Calculated properties

Within HSE06 on r2SCAN geometries, an O vacancy holding one H (charge 0; as H on metal; the missing O was bonded to 1 In and 3 Zn; nearest metals Zn at 2.0 Å, Zn at 2.0 Å, In at 2.2 Å, Zn at 2.8 Å and In at 3.0 Å) in amorphous In-Ga-Zn oxide (In:Ga:Zn = 3:1:1) (remark: not checked against measurements; a learned potential made the glass; it may ionize in a larger cell; this form is never the stable one in HSE06) is found to have an overall ESR hyperfine broadening from In, Ga and H nuclei (standard deviation σ) of 338.5 mT, a root-mean-square width of the entire electron spin resonance spectrum arising from indium, gallium and hydrogen hyperfine interactions (neglecting the nucleus that broadens it most) of 235.6 mT and a PR_spin (fraction of cell, ≈170 atoms) of 0.052.
ZnSe:Al (F-43m, [Al] = 1.4×10²¹ cm⁻³, 6.25% of the Zn sublattice) (periodically doped with neutral impurities, r2SCAN cell parameters from before doping, excluding SOC) was studied in LAK on r2SCAN geometries (remark: the same calculation in HSE06 missed its lab check), where its optical bandgap increase with EF raised rigidly in the undoped host bands to give the same electron count equals 1.385 eV, its rigid-band conductivity effective mass of the pure host at the same free-electron density equals 0.412 m₀ and its bare plasma frequency ωp of the pristine host under rigid-band n-type doping to the same carrier density equals 2.14 eV.
Within RPBE ΔSCF on r2SCAN+rVV10 geometries, a C atom (in C4H10AlO; bonded to 3 H and Al) of the adsorbed product of the step N-H* + AlMe2(OiPr) → N-AlMe(OiPr)* + CH4 on TiN(111) with a complete NH monolayer at the would-be N positions (at a coverage of 1.08/nm²) (remark: not checked against measurements; an idealized termination; the product may have lower forms; the hole is probably overscreened in this small cell) is found to have a C 1s core-level shift vs. C bonded to 3 H and Al in gaseous AlMe2(OiPr) (adsorbate-free surface work function added) of -2.99 eV.
Within LAK on r2SCAN geometries, Sb_Mg-doped MgZnO2 (Pmc21) at 6.25% site fraction, 1.3×10²¹ Sb/cm³ (chemically ordered alloy, supercell of neutral dopants, lattice constants from undoped r2SCAN, m dopant site, SOC not included) (remark: not checked against measurements; another form is close in energy, and other methods may prefer it) is found to have a Fermi level relative to the conduction band minimum in the rigid-band model of the undoped host with the same number of electrons of 1.084 eV and a g(EF) of the undoped host in the rigid-band model at equal electron concentration of 2.3e+21 per eV per cm³.